First-principles data

With r²SCAN+rVV10, we obtain for RbSmS2 (space group R-3m) (300 K) a lattice thermal conductivity of 4.1 W/(m·K), a κ_L (isotopically pure) of 4.2 W/(m·K), a lattice thermal conductivity of a polycrystal with 100 nm grains of 2.9 W/(m·K), a phonon thermal diffusivity of 2.9 mm²/s, an isochoric heat capacity per unit volume of 1.39 MJ/(m³ K) and an anharmonic phonon linewidth as a percentage of phonon frequency (weighted by heat capacity) of 1.7.
With r2SCAN, we obtain for cobalt diphosphide (space group P21/c) (300 K) a κ_L along a of 54 W/(m·K), a lattice thermal conductivity along the b axis of 65 W/(m·K) and a lattice thermal conductivity along [001] of 60 W/(m·K).
With r2SCAN, we obtain for BaZn2Si2O7 (space group Cmcm) (300 K) a lattice thermal conductivity of 2.8 W/(m·K), a κ_L (isotopically pure) of 2.8 W/(m·K), a lattice thermal conductivity of a polycrystal with 100 nm grains of 2.0 W/(m·K), a phonon thermal diffusivity of 1.3 mm²/s, an isochoric heat capacity per unit volume of 2.09 MJ/(m³ K) and an anharmonic phonon linewidth as a percentage of phonon frequency (weighted by heat capacity) of 2.4.
With r2SCAN, we obtain for benitoite-type barium zirconium trisilicate (600 K) a κ_L along a of 1.4 W/(m·K), a lattice thermal conductivity along the b axis of 1.4 W/(m·K) and a lattice thermal conductivity along [001] of 2.1 W/(m·K).
With r2SCAN, we obtain for ZnBeO2 (space group I-42d) (at 600 K) a lattice thermal conductivity of 11 W/(m·K), a κ_L (isotopically pure) of 11 W/(m·K), a lattice thermal conductivity of a polycrystal with 100 nm grains of 6.6 W/(m·K), a phonon thermal diffusivity of 2.7 mm²/s, an isochoric heat capacity per unit volume of 4.10 MJ/(m³ K) and an anharmonic phonon linewidth as a percentage of phonon frequency (weighted by heat capacity) of 2.2.
With r2SCAN, we obtain for huntite-type terbium aluminium borate (300 K) a κ_L along a of 10 W/(m·K), a lattice thermal conductivity along the b axis of 10 W/(m·K) and a lattice thermal conductivity along [001] of 10 W/(m·K).
With r²SCAN+U, we obtain for Sr6CoRu2O12 (space group C2/m) (600 K) a κ_L along a of 1.7 W/(m·K), a lattice thermal conductivity along the b axis of 1.8 W/(m·K) and a lattice thermal conductivity along [001] of 1.7 W/(m·K).
Calculations on Cu2InGaSe4 (space group I-4) (at 300 K) with r2SCAN yield a κ_L along a of 6.3 W/(m·K), a lattice thermal conductivity along the b axis of 6.3 W/(m·K) and a lattice thermal conductivity along [001] of 6.5 W/(m·K).
Calculations on Ba2Te3 (space group P-1) (at 300 K) with r²SCAN+rVV10 yield a κ_L along a of 1.2 W/(m·K), a lattice thermal conductivity along the b axis of 1.2 W/(m·K) and a lattice thermal conductivity along [001] of 1.0 W/(m·K).
Calculations on K3Bi3HfSe8 (space group R-3m) (300 K) with r²SCAN+rVV10 yield a κ_L along a of 1.6 W/(m·K), a lattice thermal conductivity along the b axis of 1.6 W/(m·K) and a lattice thermal conductivity along [001] of 0.91 W/(m·K).
With r2SCAN, we obtain for RuSi2 (space group Cmce) (600 K) a κ_L along a of 10 W/(m·K), a lattice thermal conductivity along the b axis of 9.4 W/(m·K) and a lattice thermal conductivity along [001] of 8.9 W/(m·K).
With r²SCAN+U, we obtain for TiGeMoO6 (space group P-31c) (600 K) a lattice thermal conductivity of 4.6 W/(m·K), a κ_L (isotopically pure) of 4.6 W/(m·K), a lattice thermal conductivity of a polycrystal with 100 nm grains of 3.9 W/(m·K), a phonon thermal diffusivity of 1.3 mm²/s, an isochoric heat capacity per unit volume of 3.67 MJ/(m³ K) and an anharmonic phonon linewidth as a percentage of phonon frequency (weighted by heat capacity) of 4.9.
Calculations on tavorite-type lithium nickel fluorosulfate (300 K) with r²SCAN+U yield a lattice thermal conductivity of 3.2 W/(m·K), a κ_L (isotopically pure) of 3.2 W/(m·K), a lattice thermal conductivity of a polycrystal with 100 nm grains of 2.6 W/(m·K), a phonon thermal diffusivity of 1.2 mm²/s, an isochoric heat capacity per unit volume of 2.63 MJ/(m³ K) and an anharmonic phonon linewidth as a percentage of phonon frequency (weighted by heat capacity) of 3.6.
Calculations on LiU3O8 (space group Amm2) (at 300 K) with r²SCAN+U yield a κ_L along a of 10 W/(m·K), a lattice thermal conductivity along the b axis of 3.6 W/(m·K) and a lattice thermal conductivity along [001] of 4.0 W/(m·K).
Calculations on FeB2O4 (space group P-1) (300 K) with r²SCAN+U yield a lattice thermal conductivity of 13 W/(m·K), a κ_L (isotopically pure) of 13 W/(m·K), a lattice thermal conductivity of a polycrystal with 100 nm grains of 9.2 W/(m·K), a phonon thermal diffusivity of 4.6 mm²/s, an isochoric heat capacity per unit volume of 2.83 MJ/(m³ K) and an anharmonic phonon linewidth as a percentage of phonon frequency (weighted by heat capacity) of 1.1.
With r²SCAN+U, we obtain for MgNiTi2O6 (space group R3) (at 300 K) a κ_L along a of 11 W/(m·K), a lattice thermal conductivity along the b axis of 11 W/(m·K) and a lattice thermal conductivity along [001] of 11 W/(m·K).